Calculated properties

When cubic Zn$_3$SnS$_4$ (space group Pm$\bar{3}$m) is calculated with GGA-PBEsol, the density is 5.196 g/cm³, the mean distance to the nearest neighbour is 2.606 Å, the lattice constant a is 5.212 Å and the mean distance from the Zn site to its 6 nearest neighbours is 2.606 Å.
We ran r²SCAN on tetragonal RbV$_2$S$_2$O (space group P4/mmm) and found that its density is 3.930 g/cm³, its mean distance to the nearest neighbour is 2.408 Å, its lattice constant a is 3.949 Å, its lattice constant c is 7.246 Å and its mean distance from the Rb site to its 22 nearest neighbours is 3.803 Å.